Calculated properties

transition-state theory on ωB97M(2)//PBE0-D3(BJ) run on gas-phase reaction AlMe2Cl + HF → AlMe2F + HCl (remark: not checked against measurements; the saddle lies below the separated products; the reactants first form a complex; the barrier from the reactants' complex may be much higher) finished: log10 of the pseudo-first-order rate constant in s⁻¹ at 100 Pa of co-reactant and 200 °C = 6.0, log10 of the pseudo-first-order rate constant in s⁻¹ at 100 Pa of co-reactant and 300 °C = 5.4, log10 of the pseudo-first-order rate constant in s⁻¹ at 100 Pa of co-reactant and 400 °C = 5.0
rev-vdW-DF2 run on gaseous Zn(C9H7N2)2 (C9H7N2 has SMILES c1ccc(-c2ccc[n-]2)nc1), from the crystal with space group P41212, 4 formula units per primitive cell finished: dipole moment = 4.09 D, mean Zn-N bond length = 2.005 angstrom
rev-vdW-DF2 run on layer of ethylbenzene adsorbed on the Mo(110) surface, 1.75 nm² cell, PhEt: ethylbenzene (remark: at best metastable in rev-vdW-DF2; a forced packing, past saturation) finished: WF at 3.4 per nm² = 3.18 eV, average net Bader charge on each adsorbate at 3.4 nm^-2 = -0.91 e
ωB97M-V//ωB97X-D3(BJ) run on gas-phase dissociation OPh⁻ → Ph⁻ + O, parent molecule: phenoxyl radical (remark: not checked against measurements) finished: D(0 K) = 6.58 eV
RPBE//rev-vdW-DF2 run on SiF4* on Si-terminated CoSi2(111) (remark: the same calculation in rev-vdW-DF2 missed its lab check) finished: adsorption energy, with more negative values meaning stronger binding = 0.08 eV, formation energy relative to HF(g), SiH4(g) and H2(g) = -4.55 eV
ωB97M-V/SMD//B3LYP-D4 run on the aqueous oxidation of the Si-Si bond of SiH-Si at a corner of a ten-atom cage cut from silicon and capped with H, as on a (111) face (a cluster model of silicon) by HO2⁻, 3 further explicit waters, etchant at 1 mol/L, multistep oxidation (remark: this method missed its lab check) finished: gas-phase electronic contribution to the activation free energy at 25 °C = -113.8 kJ mol⁻¹, implicit-solvent correction to the activation free energy at 25 °C = 100.0 kJ mol⁻¹, vibrational zero-point term in the activation Gibbs energy at T = 25 °C = 4.6 kJ mol⁻¹, thermal contribution to the activation enthalpy (excluding zero-point energy) at 25 °C = 1.4 kJ mol⁻¹, entropic contribution (−TΔS‡) to the Gibbs free energy of activation at 25 °C = 53.1 kJ mol⁻¹
transition-state theory on rev-vdW-DF2//r2SCAN+rVV10 run on hydroxylated m-ZrO2(-111) with 4.5 bridging OH/nm², bis(ethylcyclopentadienyl)ruthenium adsorbed on a full inhibitor layer of (dimethylamino)trimethylsilane (bound by SiMe3(NMe2) + H* → SiC3H9* + C2H7N; 3.0 per nm²), less one molecule per cell,, simulation cell cross-section 1.33 nm² (remark: not checked against measurements; with estimated vibrations) finished: Arrhenius activation energy E_a,des for desorption of the intact molecule, T = 250 °C = 0.69 eV, base-10 logarithm of the rate constant for desorption of the intact molecule in s⁻¹ at 150 °C = 10.0, base-10 logarithm of the rate constant for desorption of the intact molecule in s⁻¹ at 250 °C = 11.6, base-10 logarithm of the rate constant for desorption of the intact molecule in s⁻¹ at 350 °C = 12.7
harmonic transition-state theory on rev-vdW-DF2 run on the reaction Cu(CH3N(CH3)CH2CH(CH2)O)(dmap)* → Cu(dmap)* + CH3N(CH3)CH2CH(CH2)O* on Al-terminated θ-CuAl2(001), dmap: 1-dimethylamino-2-propoxide (remark: this method missed its lab check on barriers; a bond is so stretched that an adsorbate may be little more than its pieces; the barrier may be too low, as DFT didn't follow the whole path) finished: log10(k_f/s⁻¹) at 200 °C = 11.1, log10(k_f/s⁻¹) at 300 °C = 11.4, log10(k_f/s⁻¹) at 400 °C = 11.5
HSE06-D3(BJ)//r2SCAN+rVV10 run on amorphous SiO2 film surface with an areal OH density of 4.1/nm², Mo(CO)6 adsorbed on a full inhibitor layer of butyl(dimethylamino)dimethylsilane (bound by SiMe2(nBu)(NMe2) + H* → SiC6H15* + C2H7N; 2.1 per nm²), less one molecule per cell,, simulation cell cross-section 1.45 nm² (remark: not checked against measurements; one patch of a glass that a learned potential made; the slab has a lower form) finished: non-dissociative adsorption energy (negative if bound) = -0.64 eV
HSE06+rVV10 on r2SCAN+rVV10 geometries run on single iridium adatom on suspended monolayer WSe2 (1H polytype) without defects (remark: not checked against measurements; a trap on the path costs more to leave) finished: through-plane migration barrier across the sheet from the landing site = 1.37 eV
PBEsol run on ZrO2:Ga (Pca2₁, 6.25% cation-site substitution, 1.56% of O sites vacant for charge balance), (111) epitaxial film, -1% biaxial strain, alloy modeled by one Zr30Ga2O63 SQS (remark: not checked against measurements; the polar phase is strongly distorted) finished: calculated E_gap (counting any defect levels) = 3.64 eV
optB88-vdW//rev-vdW-DF2 run on surface reaction SiIOC(CH3)(CHC(CH3)(O))(ads) → SiOC(CH3)(CHC(CH3)(O))(ads) + I(ads) on CsCl-type RuSi(110) with Ru/Si termination (remark: not checked against measurements) finished: ΔE_r (each adsorbed species calculated separately) = 0.02 eV
PBEsol run on Mg3Hg (space group P63/mmc), after r2SCAN structural relaxation finished: average carrier speed at the Fermi level = 8.43 ×10⁵ m/s
PBE0-D3(BJ)//ωB97X-D3(BJ) run on electron-impact ion-pair formation from gas-phase InCl3(OH2) producing InCl3⁻ and H2O⁺ (remark: not checked against measurements) finished: thermochemical threshold E_th(0 K) = 10.72 eV
ωB97M-V//ωB97X-D3(BJ) run on gas-phase negative ion formation via e⁻ + NbCl5(OH2) → NbCl4(OH2) + Cl⁻ (remark: not checked against measurements) finished: thermochemical threshold E_th(0 K) = -0.87 eV
r2SCAN run on heterostructure with two bcc Mo(110) leads separated by an hcp Ru(0001) spacer 7 atomic layers thick, stack listed bottom to top, 14:15:14 surface unit cells, maximum strain 1.8%, twist between close-packed rows of successive crystals 11° then 11° (remark: an idealized interface) finished: Bader charge per area on the lower Mo (positive = electron loss) = 3.1 e/nm², Q_Bader/A of the Ru = -6.3 e/nm², upper molybdenum net Bader charge per unit area = 3.1 e/nm²